Computed values

Task: estimate the PBEsol result for trigonal HgGeSe in P3m1.
Answer: density of states within about 0.4 eV of the Fermi energy 0.241 states/eV per atom

Q: What does PET-OMAD-S (machine-learned potential) give for monoclinic In$_{3}$BiSe (100) in P2$_{1}$/m (13.0 Å film)?
A: The γ$_{surf}$ is 0.44 J m-2.

Q: What does PBEsol give for Cu replacing Cd in orthorhombic CdZnGeO$_{4}$ in Cmcm (1 in 4)?
A: The net μ$_{spin}$ per cell is 1 μB and the highest spin magnetic moment among all atomic sites is 0.621 μB.

Task: estimate the r2SCAN result for orthorhombic Nb$_{4}$B$_{2}$SnSe in Amm2.
Answer: volume 15.8 Å³/atom

Task: estimate the r²SCAN+D3(BJ)-ATM result for Ti replacing Cd in tetragonal cadmium indate (CdIn$_{2}$O$_{4}$) in I4$_{1}$/amd (1 in 4).
Answer: substitution energy -2.38 eV

Q: What does r2SCAN give for tetragonal WCu$_{4}$Al$_{3}$ in P4/mmm?
A: The lattice constant a is 2.856 Å, the unit-cell parameter c is 12.70 Å, the crystallographic density D$_{x}$ is 8.320 g/cm3, the mean nearest-neighbour (NN) spacing is 2.536 Å and the minimum distance between any two atoms is 2.483 Å.

Task: estimate the r2SCAN result for monoclinic InBiS$_{2}$ (010) in C2/m (7.4 Å film).
Answer: electron affinity 4.45 eV

Q: What does r2SCAN give for the (110) surface of MgZrRuRh in F-43m (8.9 Å film)?
A: The theoretical bandgap energy is 0.00 eV.

Task: estimate the v2-sregTM result for a neutral Pd vacancy (site 4 of 5) in tetragonal MnPd$_{14}$Ga in P4/mmm (32-atom cell).
Answer: density of states within about 0.4 eV of the Fermi energy 1.141 states/eV per atom, spin polarization near the Fermi level 0.69 % and highest spin magnetic moment among all atomic sites 3.987 μB

Task: estimate the r2SCAN result for tetragonal Ti$_{6}$Fe$_{2}$Co$_{3}$Ir in I4mm (remark: doubtful).
Answer: formation energy -0.48 eV/atom

Task: estimate the MS0 result for S replacing Te (next to 1 Ge and 2 Sb) in a sheet of GeSbTe$_{3}$ (4.17% S).
Answer: density of states within about 0.4 eV of the Fermi energy 0.490 states/eV per atom

Q: What does PBEsol give for the (110) surface of Cu2HgSnS4 in Pmn21 (10.1 Å film)?
A: The γ$_{surf}$ is 0.26 J m-2.

Task: estimate the r²SCAN+rVV10 result for Te replacing Cu in delafossite ScCuO$_{2}$ in R$\bar{3}$m (1 in 7).
Answer: net μ$_{spin}$ per cell 1 μB and highest spin magnetic moment among all atomic sites 0.121 μB

Q: What does r2SCAN give for monoclinic Au$_{4}$Ag$_{7}$Sb (110) in C2/m (11.2 Å film)?
A: The vacuum work function is 4.53 eV.

Q: What does r2SCAN give for a thin (001)-oriented layer of VCuAl (about 8 Å thick, with Ag for the outermost Cu)?
A: The vacuum work function is 4.52 eV.

Q: What does HISS give for the (11-20) surface of Zn3S2Te in P3m1 (4.0 Å film)?
A: The electron affinity is 2.69 eV.

Task: estimate the PET-MAD-S 1.6 (machine-learned potential) result for tetragonal Ca$_{4}$Ru$_{4}$B$_{3}$C in I4mm.
Answer: volume 19.9 Å³/atom

Q: What does HSE06 give for cubic Cs$_{2}$RbFeF$_{6}$ in Fm$\bar{3}$m?
A: The theoretical bandgap energy is 5.29 eV.

Task: estimate the HSE06+D3(BJ) result for an ultrathin sheet of trigonal HfTi$_{2}$Se$_{6}$ in P$\bar{3}$1m (2 layers).
Answer: theoretical minimum direct band gap 0.966 eV

Task: estimate the PBEsol result for orthorhombic CdZnSe$_{2}$ (100) in Pmn2$_{1}$ (4.1 Å film).
Answer: electron affinity 3.56 eV

Q: What does HSEsol give for NaAcPb2S4 in I4/mmm, tetragonal?
A: The theoretical bandgap energy is 1.32 eV.

Q: What does LDA (VWN) give for cubic barium fluoride (110) in Fm$\bar{3}$m (8.7 Å film) (remark: doubtful: it includes the strain energy of another functional's geometry)?
A: The γ$_{surf}$ is 0.52 J m-2.
Experiment gives BaF2 (Fm-3m) a surface energy of 0.28 J/m² (experimental).

Task: estimate the PBEsol result for V4GaSi in P4/mmm.
Answer: volume 13.1 Å³/atom

Task: estimate the DD-RSH-CAM result for a neutral O vacancy (site 1 of 8) in monoclinic HfTi$_{3}$O$_{8}$ in Cm (36-atom cell).
Answer: theoretical occupied-unoccupied gap 1.977 eV